Computed values

Formula & Space group & Functional & Occupation n_4d per Y atom & Occupation n_5s per Sb atom & Mean energy of the filled antimony 5s states measured from the Fermi level [eV] & Occupation n_5p per Sb atom & Mean energy of the filled antimony 5p states measured from the Fermi level [eV] & Occupation n_5s per Te atom \\
\hline
Y$_{6}$SbTe$_{2}$Se$_{3}$ & C2/m & r2SCAN+rVV10 & 2.2 & 1.5 & -10.04 & 3.9 & -3.00 & 1.6 \\